At the PBEsol (partly with r²SCAN force constants) + T-matrix and Boltzmann transport level, Zr incorporated on the C sublattice (Zr_C) in 4H-SiC [No. 186] (4H polytype, C k site, charge state +2, Zr relaxed off-site, free-carrier scattering neglected, defect concentration 1×10²⁰ cm⁻³, directionally averaged) (remark: the same calculation in r2SCAN missed its lab check on dopants that give free carriers; the defect's scattering is probably a little low; from a small supercell, whose images affect the defect strongly) shows a lattice thermal conductivity κ_L at 300 K including only the force-constant perturbation of the defect of 159 W/m-K.